Computed values

At the r2SCAN with spin–orbit coupling level, Ba2V2O7 (P-1, #2) shows a valence spin splitting of 0.00 meV, a valence spin splitting coefficient α of 0.00 eV Å, a conduction spin splitting of 0.00 meV and a conduction spin splitting coefficient α of 0.00 eV Å.
At the r2SCAN with spin–orbit coupling level, CaYAgS3 (C2/m, #12) shows a valence spin splitting of 0.00 meV, a valence spin splitting coefficient α of 0.00 eV Å, a conduction spin splitting of 0.00 meV and a conduction spin splitting coefficient α of 0.00 eV Å.
According to r2SCAN with spin–orbit coupling, Cs2CrO4 (Pnma, #62) has a valence spin splitting of 0.00 meV, a valence spin splitting coefficient α of 0.00 eV Å, a conduction spin splitting of 0.00 meV and a conduction spin splitting coefficient α of 0.00 eV Å.
At the r2SCAN with spin–orbit coupling level, C18H22I2N2O7 (C2) shows a valence spin splitting of 11 meV, a valence spin splitting coefficient α of 0.08 eV Å, a conduction spin splitting of 7 meV and a conduction spin splitting coefficient α of 0.08 eV Å.
According to r2SCAN with spin–orbit coupling, Na5TlF6 (C2/m, #12) has a valence spin splitting of 0.00 meV, a valence spin splitting coefficient α of 0.00 eV Å, a conduction spin splitting of 0.00 meV and a conduction spin splitting coefficient α of 0.00 eV Å.
At the r2SCAN with spin–orbit coupling level, Li6MoN4 (P4_2/nmc, #137) shows a valence spin splitting of 0.00 meV, a valence spin splitting coefficient α of 0.00 eV Å, a conduction spin splitting of 0.00 meV and a conduction spin splitting coefficient α of 0.00 eV Å.
According to r2SCAN with spin–orbit coupling, Cs3RbBr4 (Cmmm, #65) has a valence spin splitting of 0.00 meV, a valence spin splitting coefficient α of 0.00 eV Å, a conduction spin splitting of 0.00 meV and a conduction spin splitting coefficient α of 0.00 eV Å.
According to r2SCAN with spin–orbit coupling, Na2MgSn2S6 (C2/m, #12) has a valence spin splitting of 0.00 meV, a valence spin splitting coefficient α of 0.00 eV Å, a conduction spin splitting of 0.00 meV and a conduction spin splitting coefficient α of 0.00 eV Å.
At the r2SCAN with spin–orbit coupling level, half-Heusler TaIrGe shows a valence spin splitting of 38 meV, a valence spin splitting coefficient α of 0.38 eV Å and a conduction spin splitting of 0.00 meV.
According to r2SCAN with spin–orbit coupling, K3YAc2S6 (C2/m, #12) has a valence spin splitting of 0.00 meV, a valence spin splitting coefficient α of 0.00 eV Å, a conduction spin splitting of 0.00 meV and a conduction spin splitting coefficient α of 0.00 eV Å.
According to r2SCAN with spin–orbit coupling, KHg5Cl11 (C2/m) has a valence spin splitting of 0.00 meV, a valence spin splitting coefficient α of 0.00 eV Å, a conduction spin splitting of 0.00 meV and a conduction spin splitting coefficient α of 0.00 eV Å.
At the r2SCAN with spin–orbit coupling level, KCaBeBr5 (C2/c, #15) shows a valence spin splitting of 0.00 meV, a valence spin splitting coefficient α of 0.00 eV Å, a conduction spin splitting of 0.00 meV and a conduction spin splitting coefficient α of 0.00 eV Å.
At the r2SCAN with spin–orbit coupling level, Cs2Rb2P2O7 (C2/m, #12) shows a valence spin splitting of 0.00 meV, a valence spin splitting coefficient α of 0.00 eV Å, a conduction spin splitting of 0.00 meV and a conduction spin splitting coefficient α of 0.00 eV Å.
According to r2SCAN with spin–orbit coupling, Cd3ZnO4 (Cmmm, #65) has a valence spin splitting of 0.00 meV, a valence spin splitting coefficient α of 0.00 eV Å, a conduction spin splitting of 0.00 meV and a conduction spin splitting coefficient α of 0.00 eV Å.
According to r2SCAN with spin–orbit coupling, Cs3YAc2S6 (C2/m, #12) has a valence spin splitting of 0.00 meV, a valence spin splitting coefficient α of 0.00 eV Å, a conduction spin splitting of 0.00 meV and a conduction spin splitting coefficient α of 0.00 eV Å.
According to r2SCAN with spin–orbit coupling, beta-CuAlCl4 has a valence spin splitting of 0.00 meV and a conduction spin splitting of 0.00 meV.
According to r2SCAN with spin–orbit coupling, CuAuS4 (P2_1/m, #11) has a valence spin splitting of 0.00 meV, a valence spin splitting coefficient α of 0.00 eV Å, a conduction spin splitting of 0.00 meV and a conduction spin splitting coefficient α of 0.00 eV Å.
At the r2SCAN with spin–orbit coupling level, Na2HgO2 (I4/mmm, #139) shows a valence spin splitting of 0.00 meV, a valence spin splitting coefficient α of 0.00 eV Å, a conduction spin splitting of 0.00 meV and a conduction spin splitting coefficient α of 0.00 eV Å.
At the r2SCAN with spin–orbit coupling level, RbTaBr6 (F-43m) shows a valence spin splitting of 0.00 meV and a conduction spin splitting of 0.00 meV.
According to r2SCAN with spin–orbit coupling, CsNaCeO3 (P2_1/m, #11) has a valence spin splitting of 0.00 meV, a valence spin splitting coefficient α of 0.00 eV Å, a conduction spin splitting of 0.00 meV and a conduction spin splitting coefficient α of 0.00 eV Å.
According to r2SCAN with spin–orbit coupling, ZnS2O6Cl2 (P-3) has a valence spin splitting of 0.00 meV, a valence spin splitting coefficient α of 0.00 eV Å, a conduction spin splitting of 0.00 meV and a conduction spin splitting coefficient α of 0.00 eV Å.
According to r2SCAN with spin–orbit coupling, Cs2LiTlBr6 (Fm-3m, #225) has a valence spin splitting of 0.00 meV, a valence spin splitting coefficient α of 0.00 eV Å, a conduction spin splitting of 0.00 meV and a conduction spin splitting coefficient α of 0.00 eV Å.
At the r2SCAN with spin–orbit coupling level, C16H30N4O2S2 (P-1, #2) shows a valence spin splitting of 0.00 meV, a valence spin splitting coefficient α of 0.00 eV Å, a conduction spin splitting of 0.00 meV and a conduction spin splitting coefficient α of 0.00 eV Å.
At the r2SCAN with spin–orbit coupling level, PbHClF2 (P21/m) shows a valence spin splitting of 0.00 meV, a valence spin splitting coefficient α of 0.00 eV Å, a conduction spin splitting of 0.00 meV and a conduction spin splitting coefficient α of 0.00 eV Å.